[r2SCAN+rVV10] CaMgP2Se6 [R3]: magnetization M = 0.0 μB per atom
[r2SCAN+rVV10] CdHg₂Te₂I₂ [I2₁2₁2₁]: magnetization M = 0.0 μB per atom